Q: What does r²SCAN give for the nickel gallium germanide Ni9Ga2Ge [P4/mmm]?
A: The energy of formation is -0.27 eV/atom.

Q: What does r²SCAN give for ScMnNi4 [F-43m]?
A: The energy of formation is -0.38 eV/atom.

Task: estimate the r²SCAN result for Ti4FeCo5 intermetallic [P4/mmm].
Answer: energy of formation -0.36 eV/atom

Q: What does r²SCAN give for ordered Rb0.5K0.5F3 [C2/m]?
A: The energy of formation is -1.49 eV/atom.

Q: What does r²SCAN give for Sc4AuCBi [Cmcm]?
A: The energy of formation is -0.76 eV/atom.

Q: What does r²SCAN give for Sc11Pt4Al9 intermetallic [Cmmm]?
A: The energy of formation is -0.83 eV/atom.

Q: What does r²SCAN give for the calcium gold germanide Ca2AuGe2 [C2/m]?
A: The energy of formation is -0.77 eV/atom.

Q: What does r²SCAN give for Mg5AuIn intermetallic [P4/mmm]?
A: The energy of formation is -0.30 eV/atom.

Task: estimate the r²SCAN+rVV10 result for Ba6Bi2AsP [P21/c].
Answer: energy of formation -1.24 eV/atom

Task: estimate the r²SCAN+rVV10 result for the sodium europium selenide NaEu2Se3 [Immm].
Answer: energy of formation -2.01 eV/atom

Q: What does r²SCAN give for the radium iridium oxide RaIr2O6 [P-31m]?
A: The energy of formation is -1.39 eV/atom.

Q: What does r²SCAN+rVV10 give for YbSiCl [P-3m1]?
A: The energy of formation is -1.59 eV/atom.

Task: estimate the r²SCAN+U result for Bi2VO5 [Ama2].
Answer: energy of formation -1.73 eV/atom

Task: estimate the r²SCAN result for Zr2CoCu intermetallic [Amm2].
Answer: energy of formation -0.20 eV/atom

Q: What does r²SCAN give for La2Pd3PtIn2 [P3m1]?
A: The energy of formation is -0.90 eV/atom.

Task: estimate the r²SCAN result for the rubidium platinum tungsten oxide RbPtWO6 [Imma].
Answer: energy of formation -1.59 eV/atom

Q: What does r²SCAN give for Sc3NiSn2 intermetallic [Pnma]?
A: The energy of formation is -0.66 eV/atom.

Task: estimate the r²SCAN result for Sc3ZrCu8 intermetallic [P3m1].
Answer: energy of formation -0.20 eV/atom

Q: What does r²SCAN give for SrMg2Cu4 intermetallic [I4/mcm]?
A: The energy of formation is -0.05 eV/atom.

Task: estimate the r²SCAN result for the calcium platinum boride CaPt6B3 [Cm].
Answer: energy of formation -0.48 eV/atom

Q: What does r²SCAN give for Ba2GeSi2 [C2/m]?
A: The energy of formation is -0.46 eV/atom.

Q: What does r²SCAN+rVV10 give for C11H17CdCl2N3 [P-1]?
A: The energy of formation is -0.20 eV/atom.

Task: estimate the r²SCAN+rVV10 result for ordered SnSb0.8As0.2 [I4/mmm].
Answer: energy of formation -0.01 eV/atom

Task: estimate the r²SCAN+U result for the nickel chromium oxide NiCr2O6 [P-1].
Answer: energy of formation -1.63 eV/atom